Computed values

Q: What does hybrid DFT (HSE06) give for NaScIn2Cl6 (space group R3)?
A: The lowest ω_opt(Γ) (< 0 if imaginary) is 27.39 cm-1.

Q: What does DFT (r2SCAN) give for Y6Ge3Se2S (space group C2/m) (+0.75% biaxial strain in the (001) plane)?
A: The lowest ω_opt(Γ) (< 0 if imaginary) is 105.6 cm-1.

Q: What does hybrid DFT (HSE06) give for Ti₄AlO₂S (space group P6̄m2)?
A: The lowest ω_opt(Γ) (< 0 if imaginary) is 124.6 cm-1.

Q: What does DFT (r2SCAN) give for Ga₄As₂BiP (space group I4̄) ((110)-plane biaxial strain: -0.8%)?
A: The lowest ω_opt(Γ) (< 0 if imaginary) is 65.32 cm-1.

Q: What does PET-OMAD-S (machine-learned potential) give for PtAg3 (space group Pm-3m) (+3% uniaxial strain along [111], other dimensions held)?
A: The lowest ω_opt(Γ) (< 0 if imaginary) is 103.6 cm-1.

Q: What does DFT (r2SCAN) give for VFeRhPt (space group Pmmm) (-0.5% uniaxial strain along [001]) (remark: doubtful)?
A: The lowest ω_opt(Γ) (< 0 if imaginary) is 113.8 cm-1.

Task: estimate the hybrid DFT (HSE06) result for Zn₂Si (space group Fm3̄m) ((001)-plane biaxial strain: +1%).
Answer: lowest ω_opt(Γ) (< 0 if imaginary) 132.5 cm-1

Task: estimate the DFT (r2SCAN) result for Ca₄PbO₅ (space group I4) (using the Sr₄PbO₅ cell parameters).
Answer: lowest ω_opt(Γ) (< 0 if imaginary) 22.05 cm-1

Task: estimate the DFT (r2SCAN) result for Mn₃FeRh₂ (space group P4/mmm).
Answer: lowest ω_opt(Γ) (< 0 if imaginary) 114.4 cm-1

Task: estimate the DFT (r2SCAN) result for hcp Au (under uniaxial strain of +1% in the [112̄0] direction).
Answer: lowest ω_opt(Γ) (< 0 if imaginary) 33.46 cm-1

Task: estimate the DFT-PBEsol result for Ba₄PC (space group P2/m).
Answer: lowest ω_opt(Γ) (< 0 if imaginary) 44.25 cm-1

Task: estimate the DFT-PBEsol result for Zr₂CoNi (space group P2₁/m) ((001)-plane biaxial strain: -1%).
Answer: lowest ω_opt(Γ) (< 0 if imaginary) 92.87 cm-1